Calculated properties

Calculations on an ordered monolayer of the phosphonic acid C11H26NO3P (R-PO(OH)2 → RPO3H* + ½ H2, R = 11-aminoundecyl) on clean Mo(110) single-crystal surface (grafting density 4.77 molecules/nm², 1 per simulation cell) with optB88-vdW on rev-vdW-DF2 geometries (remark: not checked against measurements; noisy by about 0.05 eV) yield a bare-substrate work function of 4.85 eV. Calculations on an ordered monolayer of the carboxylic acid C13H23F3O2 (R-COOH → RCOO* + H*, R = 12,12,12-trifluorododecyl, H* on a surface anion) on clean monoclinic ZrO2(-111) with r²SCAN+rVV10 on rev-vdW-DF2 geometries (remark: not checked against measurements; a small difference, which magnifies errors) yield a ΔE per added molecule (2.25 → 4.51 molecules/nm², ΔE < 0 favorable) of -2.4 eV. With LAK on r²SCAN geometries, we obtain for an In atom (neighbours O at 2.02, 2.05, 2.10 and 2.13 Å; H at 2.25 Å; nearest metal Zn at 2.97 Å; 2.25 Å from the defect) at an O vacancy with one H 2.5 Å away (charge 0; as H on metal; the missing O was bonded to 3 In and 1 Zn; the metals nearest to the vacant site are In at 2.0 Å, In at 2.4 Å, In at 2.5 Å, In at 2.5 Å and Zn at 3.7 Å) in amorphous InZnO_x (In/Zn = 5/1) (remark: not checked against measurements; a learned potential made the glass; it may ionize in a larger cell; the isotropic part lacks core polarization; this form is never the stable one in HSE06) a ¹¹⁵In hyperfine tensor average (Axx + Ayy + Azz)/3 of 31.9 MHz, a ¹¹⁵In A-tensor principal value (smallest by absolute value) of 25.9 MHz, a ¹¹⁵In hyperfine coupling tensor principal component (intermediate in magnitude) of 26.7 MHz and an A_max(¹¹⁵In) (hyperfine principal value of largest magnitude) of 43.1 MHz. Calculations on an O atom (bonded to 2 Ga and 2 Zn; to 1 Ga and 3 Zn without the defect; 3.55 Å from the defect) at an O vacancy (charge 0; the missing O was bonded to 2 Ga and 1 Zn; nearest metals Zn at 1.5 Å, Ga at 1.9 Å, Ga at 2.4 Å, Ga at 2.9 Å and Zn at 3.2 Å) in amorphous GaZnO_x (Ga/Zn = 1/2) with r2SCAN meta-GGA (remark: such values missed their lab check; a learned potential made the glass; includes a lasting rearrangement of the glass) yield a ¹⁷O C_Q of 2.70 MHz and a quadrupolar asymmetry parameter ηQ of 0.24. Calculations on the reaction H2O* + O* → 2 OH* on Si-terminated Mo3Si(110) precovered with 11.8 O per nm² (cell cross-section 1.35 nm^2) with RPBE//rev-vdW-DF2 (remark: not checked against measurements; the surface itself rearranges; an adsorbed state may be short-lived; the layer has a lower arrangement that the search missed) yield a reaction energy with each species adsorbed separately of -1.31 eV. Calculations on an antiparallel bilayer of Bi2Se3 in AbCaB CbAcB stacking (sites labeled bottom to top, uppercase for anions and lowercase for cations) with optB86b-vdW (remark: not checked against measurements; sensitive to the choice of valence shells) yield an interlayer distance between facing atomic planes of 2.741 Å. Calculations on Al(C2H5)3 adsorbed on Al/Rh-terminated RhAl(110) precovered with 15.8 Al per nm² (1.01 nm² cell) with rev-vdW-DF2 (remark: the surface itself rearranges) yield a shortest Al(adsorbate)–Al(surface) bond length of 2.75 Å, a d_min(C–Al), adsorbate C to surface Al of 2.10 Å, a longest intra-adsorbate Al-C bond length of 2.39 Å and a carbon–carbon bond length in the adsorbate of 1.54 Å. With r²SCAN+rVV10, we obtain for a gain peak (mostly the O-C stretch of CH2 bonded to C and O) in the infrared difference spectrum (after less before, reacting groups only, field normal to the surface, 20 cm-1 line width) of the step O-H* + SiMe3(OEt) → O-SiMe2(OEt)* + CH4 on α-cristobalite SiO2(101) with 4.9 single silanols per nm² (1.6 nm² cell) (remark: such values missed their lab check in r2SCAN+rVV10; the product may have lower forms) a ν̃_harm of 1052 cm^-1. Calculations on the reaction Ga(CH3)2* + H* → GaCH3* + CH4(g) (elimination from an adsorbed fragment; the group's CH3 leaves with the other site's H) at two bonded surface atoms (Al-H and N-Ga(CH3)2) on AlN (10-10) surface, otherwise clean (periodic surface cell, 1.23 nm²) with HSE06-D3(BJ)//r²SCAN+rVV10 (remark: not checked against measurements; the surface rearranged as it relaxed) yield a ΔE_rxn (separated products) of 0.97 eV, a ΔE(ads. products), pre-desorption reaction energy of 0.54 eV and an energy required to desorb the gaseous product of 0.43 eV. Calculations on the recoil ejection of GeCl from the surface of initially clean Ge(100)-p(2×2) (asymmetric dimers) with 0.8 HCl/nm² added (recoil: 6.716 eV to whole GeCl, direction: outward normal, Ge-Ge bonds to surface: 3, depth of group's Ge below highest atom: 2.04 Å, cell: 1.28 nm², temperature: 0 K, one trajectory) with r²SCAN molecular dynamics yield a magnetization integrated over the atomic spheres of the GeCl at 165.79 fs of 0.25 μ_B, a magnetization integrated over the atomic spheres of the GeCl at 209.79 fs of 0.29 μ_B and a magnetization integrated over the atomic spheres of the GeCl at 260.39 fs of 0.38 μ_B. With TASK, we obtain for a regular O atom (as a self-trapping site) near the interface of amorphous Al2O3 on amorphous InGa3Zn2O8 (2-coordinated site (all Al) in amorphous Al2O3, 3.8 Å away from interface 2) (remark: one site in one model; one charge is only metastable; the glass itself may hold the carrier; the same calculation in HSE06 missed its lab check) a thermodynamic transition level ε(+1/0) relative to the valence band maximum of amorphous InGa3Zn2O8 of -0.09 eV. Calculations on the mean line of the regular Si atoms inside the amorphous SiO2 in a stack of SiO2 on diamond(111) with PBEsol ΔSCF on HSE06 geometries (remark: one small model of the interface) yield a core-level Si 2p binding energy (from the valence band maximum of diamond, calibrated to one measured line) of 103.57 eV. Calculations on an added F atom (bonded to 1 Si at 1.61 Å; 0.7 Å into the amorphous SiO2 from the Si0.75Ge0.25/SiO2 interface at the channel's lower face) at a Si dangling bond (backed by two Ge and one Si) with added F (charge 0; at the Si0.75Ge0.25/SiO2 interface at the channel's lower face) in a stack of HfO2/SiO2/Si0.75Ge0.25(001) (channel strained to Si) with r²SCAN ΔSCF on HSE06 geometries (remark: atoms' shifts narrowly missed their lab check; one small model of the interface; the alloy is an ordered stand-in) yield a F 1s BE referenced to the Si0.75Ge0.25 VBM (calibrated to a single experimental peak) of 685.75 eV. With detailed balance with unit sticking on r²SCAN+rVV10//rev-vdW-DF2, we obtain for AlH2(hfac) adsorbed on Al/Cu-terminated θ-CuAl2(101) (hfac: hexafluoroacetylacetonate) (remark: the same calculation in rev-vdW-DF2 missed its lab check on binding energies) a lg(k_des/s⁻¹) at T = 200 °C of -5.8, a lg(k_des/s⁻¹) at T = 300 °C of -1.5 and a lg(k_des/s⁻¹) at T = 400 °C of 1.6. With RPBE//r²SCAN+rVV10, we obtain for the reaction Si-H* + Ta(NMe2)5 → Si-Ta(NMe2)4* + HNMe2 (ligand exchange on a hydrogen-ended surface) on hydrogen-terminated Si(111) surface with one H atom bonded to each topmost Si (slab area 1.15 nm² per cell) (remark: not checked against measurements) a pre-reaction adsorption energy (negative = energetically favorable) of 0.46 eV, an E_rxn (non-interacting reactants to non-interacting products) of 1.37 eV, a reaction energy from separated reactants to separated products at the most favorable site found of 1.32 eV, a ΔE_rxn from separated reactants to products still adsorbed on the surface of 1.51 eV and a ΔE_des (gaseous product) of -0.14 eV. Calculations on C on Ga's site with added H near the interface of Al2O3 on GaN(0001) (5.9 Å into the GaN from interface 1, the Ga face, (0001), of GaN against Al2O3) with HSE06 hybrid DFT (remark: one site in one model) yield a total spin moment in charge state 0 of 0.00 μ_B. Calculations on an N atom (in C9H17N2Zr; bonded to 2 C and Zr; one of 2 alike) of the adsorbed product of the step O-H* + ZrCp(NMe2)3 → O-Zr(C5H5)(NMe2)2* + HNMe2 on hydroxylated α-Al2O3(0001), with 5.1 terminal OH and 5.1 bridging OH per nm² (coverage 0.73 per nm²) with r²SCAN ΔSCF on r²SCAN+rVV10 geometries (remark: not checked against measurements; the product may have lower forms) yield a ΔEB N 1s relative to ZrCp(NMe2)3 in the gas phase, N with 2 C and Zr neighbours, averaged over 3 atoms of 1.09 eV, an initial-state part of the N 1s shift (relative to N bonded to 2 C and Zr in gaseous ZrCp(NMe2)3, a mean over 3 such atoms) of 1.74 eV and a final-state (screening) part of the N 1s shift (relative to N bonded to 2 C and Zr in gaseous ZrCp(NMe2)3, a mean over 3 such atoms) of -0.65 eV. Calculations on a Ga atom (bonded to 4 O; 3.89 Å from the defect) at interstitial H (charge -1; as H on metal; nearest metals Zn at 1.6 Å, Zn at 1.7 Å, Ga at 3.2 Å, Ga at 3.2 Å and Ga at 3.5 Å) in amorphous GaZnO_x (Ga/Zn = 1/1) with r2SCAN meta-GGA (remark: not checked against measurements; a learned potential made the glass; usually not the lowest form at this charge; includes a lasting rearrangement of the glass; without the cell's charged background, about 0.2 eV higher per unit of positive charge; with the core hole its sign may differ) yield a Ga 1s binding energy shift in the initial-state approximation, relative to the Ga mean in the pristine film of -0.10 eV and an initial-state Ga 1s core-level binding energy shift relative to the same atom in the defect-free structure of 0.00 eV. Calculations on the reaction SiH4* → SiH3* + H* on Co/Si-terminated CoSi(100) precovered with 2.6 acac per nm² (1.56 nm² cell, acac: acetylacetonate) with optB88-vdW//rev-vdW-DF2 (remark: the same calculation in rev-vdW-DF2 missed its lab check on clean surfaces' barriers; the barrier may be too high, as the path starts above the reactants' lowest state; the clean surface's cell may differ in width; the clean surface's value is doubtful; the top lies below the separated reactants or products) yield a difference in gas-referenced transition-state energy between the covered and clean surfaces (covered − clean) of 0.51 eV. Calculations on a Ga atom (bonded to 5 O; 3.73 Å from the defect) at interstitial H (charge -1; as a hydroxyl; nearest metals Ga at 2.3 Å, In at 2.7 Å, In at 2.8 Å, In at 3.1 Å and Ga at 3.2 Å) in amorphous In-Ga-Zn oxide (In:Ga:Zn = 2:3:1) with HSE06 on r²SCAN geometries (remark: such values missed their lab check; a learned potential made the glass; it may ionize in a larger cell; metals trap two of the electrons, and in HSE06 such forms are almost never as stable as charge +1) yield a C_Q(⁷¹Ga) of -5.7 MHz. Calculations on randomly placed Re atoms on Cu sites in Cu [Fm-3m] (12.0 per 100 lattice sites) with DFT (PBEsol) yield a volumetric mass density of 11.0 g/cm3 and a ΔV/V0 vs. the defect-free crystal with equal site count (uncertainty ≥ 0.5 percentage points) of 4.7 %. Calculations on an isolated Na atom on Ru(0001) precovered with 1 ML of fcc-site H with RPBE (remark: the same calculation in r2SCAN+rVV10 missed its lab check on barriers) yield a hopping barrier along the easiest diffusion direction of 0.099 eV. With r²SCAN+rVV10, we obtain for a surface Al atom (bonded to 9 Al, and to Ti of the adsorbate; 0.1 Å above the adsorbate-free surface's top heavy atom; one of 2 alike) beside intact adsorbed Ti(NMe2)4 on uncovered (111) face of aluminum (adsorption density 0.91 nm⁻²) (remark: partly dissociated, with a bond stretched by over 18%) a min. Al-Al bond distance of 2.80 Å, a length of the longest aluminum–aluminum bond of 2.87 Å and a distance from surface Al to the bonded Ti atom of the adsorbate of 3.11 Å. Calculations on the gas-phase abstraction Cu(dmap)2 + OH → Cu(CH3N(CH2)CH2CH(CH3)O)(dmap) + H2O (dmap: 1-dimethylamino-2-propoxide) with transition-state theory with Eckart tunneling on ωB97M-V//ωB97X-D3(BJ) (remark: not checked against measurements; spin-contaminated; overstated, as the saddle lies below the reactants) yield a log10 k at 100 °C (high-pressure limit, k in cm³ molecule⁻¹ s⁻¹) of -12.4, a log10 k at 200 °C (high-pressure limit, k in cm³ molecule⁻¹ s⁻¹) of -12.7, a log10 k at 300 °C (high-pressure limit, k in cm³ molecule⁻¹ s⁻¹) of -12.9 and a log10 k at 400 °C (high-pressure limit, k in cm³ molecule⁻¹ s⁻¹) of -13.1. Calculations on R3m-structured InGaZnO4 with 7.7×10²⁰ Sb atoms per cubic centimeter in place of 6.25% of its Ga atoms (Ga/Zn layer-ordered crystal, charge-neutral dopants repeated periodically, cell at the pristine-host r2SCAN lattice, dopant site 3m, spin-orbit omitted) with LAK on r²SCAN geometries (remark: not checked against measurements; another form is close in energy, and other methods may prefer it) yield a Ē(Sb p, CB) − E_VBM of 4.94 eV, a bottom of the Sb p level in the conduction band (above the valence band edge) of 4.84 eV, a top of the Sb p level in the conduction band above the valence band edge of 5.07 eV, an occupation of the Sb p level in the conduction band of 0.0 % and a share on Sb of the Sb p level in the conduction band of 31 %. With rev-vdW-DF2//r²SCAN+rVV10, we obtain for the reaction La(SCH3)3* → La vacancy + La(SCH3)3(g) at a top La atom (originally bonded to 9 F) on LaF3(0001) surface (1.33 nm^2 surface supercell) (remark: not checked against measurements) an etch product desorption energy of 5.98 eV. With HISS, we obtain for a regular O atom near the interface of SiO2 on 4H-SiC(1-100) (1.1 Å into the amorphous SiO2 from interface 1, total charge +1, reaction: H in a bond of the channel → H on the interface's O) (remark: one path at one site in one model; not checked against measurements) a ΔE‡ (forward) of 1.36 eV, an energy of the transition state relative to the final state of 2.19 eV and a reaction energy ΔEr (EFS − EIS) of -0.84 eV. With r2SCAN meta-GGA, we obtain for vacancy-assisted Rh migration in ZrSi2 [Cmcm, orthorhombic] (replacing Si, paired with a vacancy on the Si sublattice, axis lengths c < a < b) a q_Bader(Rh) at the transition state of -0.80 e, a magnetic moment of Rh at the transition state of 0 μ_B, a saddle-point relaxation volume of -0.9 Å3, a d_min(Rh-Si) at the TS of 2.49 Å and a d_min(Rh-Zr) at the TS of 2.71 Å. With HSE06 ΔSCF, we obtain for a Si atom (bonded to 1 F at 1.57 Å and 3 O at 1.61 to 1.62 Å; bonded to the added F; 3.4 Å into the amorphous SiO2 from the interface) at a Si dangling bond (backed by three O) with added F (charge 0; 2.6 Å into the amorphous SiO2 from the interface) in a stack of Si(001)–SiO2 interface model 4 (remark: atoms' shifts narrowly missed their lab check; one small model of the interface; the frozen core made Si's shifts 12% too large in test molecules; includes this model's interface dipole) a Si 2p core-level shift relative to the mean binding energy inside defect-free Si of 4.13 eV. With r2SCAN meta-GGA, we obtain for an O atom (bonded to 1 In and 3 Ga; 2.74 Å from the defect) at an O vacancy holding one H (charge -1; as H on metal; the missing O was bonded to 3 In and 1 Ga; nearest metals In at 1.9 Å, In at 2.0 Å, Ga at 2.1 Å, In at 2.7 Å and Ga at 3.7 Å) in amorphous InGaO_x (In/Ga = 3/1) (remark: not checked against measurements; a learned potential made the glass; it may ionize in a larger cell; metals trap two of the electrons, and in HSE06 such forms are almost never as stable as charge +1; without the cell's charged background, about 0.2 eV higher per unit of positive charge; with the core hole its sign may differ) an O 1s binding energy shift in the initial-state approximation, relative to the O mean in the pristine film of 0.12 eV and an initial-state O 1s core-level binding energy shift relative to the same atom in the defect-free structure of 0.15 eV. Calculations on the reaction SiH3* + H* → SiH4(g) (recombinative desorption) at two neighbouring top atoms (In-SiH3 and In-H) on H-terminated InN(0001) apart from the reaction site (H coverage of 3/4 monolayer, surface supercell of 1.30 nm²) with HSE06-D3(BJ)//r²SCAN+rVV10 (remark: not checked against measurements) yield a ΔE_rxn (separated products) of 1.41 eV. With transition-state theory on r²SCAN+rVV10, we obtain for the reaction Si-N + H2 → Si-H + H-N of one molecule with one Si-N bond in hydrogenated a-SiCN containing 21 atom % H (Si46N32C26H28 supercell) (attack at the Si of one SiN4 unit, 1.79 Å bond taken as typical, leaving N shared by 3 Si at 115° and 124° to this bond) (remark: not checked against measurements; the glass is a bond-switching model; no tunnelling or back reaction) a pre-exponential factor including the ZPE term at 25 °C (log10 of the value in s⁻¹) of 13.2, a pre-exponential factor including the ZPE term at 400 °C (log10 of the value in s⁻¹) of 12.8 and a pre-exponential factor including the ZPE term at 900 °C (log10 of the value in s⁻¹) of 12.6.